First-principles data

We ran PBE0-D3(BJ) on the gas-phase reaction HfCl3(NHMe) → HfCl3 + NHMe and found that its Hf-N distance to the leaving ligand in the reactant is 1.973 Å, its total Wiberg-Mayer bond order to the leaving ligand is 1.15, its relaxed force constant of the bond that breaks is 379 N/m, its Bader charge on the leaving ligand in the reactant is -0.50 e and its electronic dissociation energy to unrelaxed fragments is 445 kJ/mol. We ran r²SCAN on an O atom (bonded to 4 In; to 3 In without the defect; 3.60 Å from the defect) at interstitial H (charge +1; as a hydroxyl; nearest metals In at 2.7 Å, In at 2.8 Å, In at 2.8 Å, In at 3.0 Å and In at 3.0 Å) in amorphous In-Ga-O with In:Ga = 3:1 (remark: such values missed their lab check; a learned potential made the glass; includes a lasting rearrangement of the glass) and found that its quadrupole coupling C_Q of ¹⁷O is 3.57 MHz and its field-gradient asymmetry η is 0.26. We ran r²SCAN on a Zn atom (bonded to 4 O; 3.95 Å from the defect) at an O vacancy (charge 0; the missing O was bonded to 2 In and 1 Ga; nearest metals Ga at 1.5 Å, In at 1.8 Å, In at 2.4 Å, Zn at 3.2 Å and Zn at 3.2 Å) in amorphous InGaZnO₄ cooled from the melt at 3 K/ps (remark: such values missed their lab check; a learned potential made the glass) and found that its quadrupole coupling C_Q of ⁶⁷Zn is 10.6 MHz and its field-gradient asymmetry η is 0.27. When the etch step (*Si)GeCl3 + HF(g) → *SiH + GeCl3F(g) (HF breaking the last Ge-Si back bond) on Si(111), with one H on each top Si atom (1.15 nm² cell) is calculated with ωB97M-V//r2SCAN+rVV10 (remark: r2SCAN+rVV10 missed its lab check on barriers), the activation barrier (from the adsorbed state) is 2.62 eV, the transition-state energy (relative to the separated reactants) is 2.39 eV and the reverse barrier (from the adsorbed products) is 2.33 eV.